{"compound": "zirconium titanate", "space_group": "P2/c, monoclinic", "system": "+2% biaxial strain parallel to (010)", "method": "rigid-ion Morse (force field)", "E_strained − E_unstrained [meV atom⁻¹]": 7.201, "mean in-plane stress σ_∥ (positive = tensile) [GPa]": 4.470}
{"compound": "LiLu2Pt", "space_group": "Fm-3m", "system": "-0.8% uniaxial strain along [001]", "method": "SevenNet-l3i5 (machine-learned potential)", "E_strained − E_unstrained [meV atom⁻¹]": 0.207, "uniaxial stress (+ tensile, − compressive) [GPa]": -0.406}
{"compound": "Bi2Te2Se", "system": "two-dimensional (2D) nanosheet, biaxial in-plane strain ε = -0.8%", "method": "PET-MAD-S 1.6 (machine-learned potential)", "E_strained − E_unstrained [meV atom⁻¹]": 0.877, "avg. in-plane σ_2D (tension > 0) [N/m]": -0.556}
{"compound": "ScGaO3", "space_group": "Cm, monoclinic", "system": "-0.8% biaxial strain parallel to (010)", "method": "r2SCAN", "E_strained − E_unstrained [meV atom⁻¹]": 1.568, "mean in-plane stress σ_∥ (positive = tensile) [GPa]": -2.824}
{"compound": "AlGaAsP", "space_group": "Pmm2, orthorhombic", "system": "-1.2% biaxial strain parallel to (010)", "method": "PET-OMAD-S (machine-learned potential)", "E_strained − E_unstrained [meV atom⁻¹]": 2.988, "mean in-plane stress σ_∥ (positive = tensile) [GPa]": -1.850}
{"compound": "Ti6SeS5", "space_group": "P-6m2, hexagonal", "system": "-1.5% biaxial strain parallel to (0001)", "method": "PET-OMat-S (machine-learned potential)", "E_strained − E_unstrained [meV atom⁻¹]": 4.635, "mean in-plane stress σ_∥ (positive = tensile) [GPa]": -3.483}
{"compound": "TaNbCo4", "space_group": "P-6m2, hexagonal", "system": "+1.2% biaxial strain parallel to (0001)", "method": "SevenNet-0 (machine-learned potential)", "E_strained − E_unstrained [meV atom⁻¹]": 3.310, "mean in-plane stress σ_∥ (positive = tensile) [GPa]": 3.382}
{"compound": "Ga6AlP7", "space_group": "R3m, rhombohedral", "system": "+2% [11-20] uniaxial strain", "method": "GFN1-xTB (tight binding)", "E_strained − E_unstrained [meV atom⁻¹]": 2.728, "uniaxial stress (+ tensile, − compressive) [GPa]": 1.943}
{"compound": "YScTi2O7", "space_group": "C2, monoclinic", "system": "+2% [100] uniaxial strain", "method": "SevenNet-l3i5 (machine-learned potential)", "E_strained − E_unstrained [meV atom⁻¹]": 1.926, "uniaxial stress (+ tensile, − compressive) [GPa]": 2.135}
{"compound": "AlSiGeTaO8", "space_group": "I-4m2, tetragonal", "system": "+0.5% biaxial strain parallel to (001)", "method": "PET-OMat-S (machine-learned potential)", "E_strained − E_unstrained [meV atom⁻¹]": 0.653, "mean in-plane stress σ_∥ (positive = tensile) [GPa]": 1.991}
{"compound": "CsKPtF6", "space_group": "F-43m, cubic", "system": "+3% [111] uniaxial strain", "method": "PET-MAD-S 1.6 (machine-learned potential)", "E_strained − E_unstrained [meV atom⁻¹]": 0.924, "uniaxial stress (+ tensile, − compressive) [GPa]": 0.444}
{"compound": "SnGeSi8", "space_group": "R3m", "system": "+0.75% biaxial strain in the (0001) plane", "method": "PBEsol", "E_strained − E_unstrained [meV atom⁻¹]": 1.249, "mean in-plane stress σ_∥ (positive = tensile) [GPa]": 1.239}
{"compound": "Al4SbAs3", "space_group": "P-43m, cubic", "system": "+1.5% biaxial strain in (001), no Poisson relaxation", "method": "PET-OMAD-S+D3(BJ) (machine-learned potential)", "E_strained − E_unstrained [meV atom⁻¹]": 4.790, "mean in-plane stress σ_∥ (positive = tensile) [GPa]": 2.091}
{"compound": "Sr2TiSnO6", "space_group": "P4/mmm", "system": "+2.25% shear strain between [001] and [100]", "method": "PET-OMAD-S+D3(BJ) (machine-learned potential)", "E_strained − E_unstrained [meV atom⁻¹]": 1.874, "shear stress component [GPa]": 2.163}
{"compound": "Ba2PbSnO6", "space_group": "P4/mmm, tetragonal", "system": "+1.5% biaxial strain parallel to (001)", "method": "PBE", "E_strained − E_unstrained [meV atom⁻¹]": 4.792, "mean in-plane stress σ_∥ (positive = tensile) [GPa]": 3.385}
{"compound": "ZnCdTe2", "space_group": "R3m", "system": "+2.25% biaxial strain in the (0001) plane, other dimensions held", "method": "PBE", "E_strained − E_unstrained [meV atom⁻¹]": 7.980, "mean in-plane stress σ_∥ (positive = tensile) [GPa]": 1.793}
{"compound": "CuO", "space_group": "P42/mmc", "system": "-3% biaxial strain in the (001) plane", "method": "CHGNet 0.3.0 (machine-learned potential)", "E_strained − E_unstrained [meV atom⁻¹]": 8.669, "mean in-plane stress σ_∥ (positive = tensile) [GPa]": -3.759}
{"compound": "TiTaAl2", "space_group": "P3m1, trigonal", "system": "+1.2% biaxial strain parallel to (0001)", "method": "EAM (force field)", "remark": "doubtful: it relaxed to a cell whose proportions differ from the given one's by over 8%", "E_strained − E_unstrained [meV atom⁻¹]": 2.614, "mean in-plane stress σ_∥ (positive = tensile) [GPa]": 1.881}
{"compound": "W3MoSe8", "space_group": "Imm2, orthorhombic", "system": "-4.5% biaxial strain in (010), no Poisson relaxation", "method": "PET-OMat-S+D3(BJ) (machine-learned potential)", "E_strained − E_unstrained [meV atom⁻¹]": 62.76, "mean in-plane stress σ_∥ (positive = tensile) [GPa]": -12.31}
{"compound": "ScIn7N8", "space_group": "C2/m", "system": "-2% uniaxial strain along [001]", "method": "PET-OMat-S (machine-learned potential)", "E_strained − E_unstrained [meV atom⁻¹]": 3.838, "uniaxial stress (+ tensile, − compressive) [GPa]": -4.923}
{"compound": "Ba3HfTi2O9", "space_group": "Cmmm, orthorhombic", "system": "+2% [100] uniaxial strain", "method": "MACE-MPA-0 (machine-learned potential)", "E_strained − E_unstrained [meV atom⁻¹]": 4.187, "uniaxial stress (+ tensile, − compressive) [GPa]": 4.846}
{"compound": "Ca2Pb3Sn3", "space_group": "P-4m2, tetragonal", "system": "-1.5% biaxial strain parallel to (001)", "method": "PET-OMAD-S (machine-learned potential)", "E_strained − E_unstrained [meV atom⁻¹]": 1.786, "mean in-plane stress σ_∥ (positive = tensile) [GPa]": -0.754}
{"compound": "NiAs-type barium oxide", "space_group": "P6_3/mmc, hexagonal", "system": "-1% biaxial strain parallel to (0001)", "method": "PBE+SOC", "E_strained − E_unstrained [meV atom⁻¹]": 2.139, "mean in-plane stress σ_∥ (positive = tensile) [GPa]": -1.669}
{"compound": "scheelite-type sodium lanthanum tungstate", "space_group": "I-4, tetragonal", "system": "+1% [001] uniaxial strain", "method": "PBE", "E_strained − E_unstrained [meV atom⁻¹]": 0.171, "uniaxial stress (+ tensile, − compressive) [GPa]": 0.748}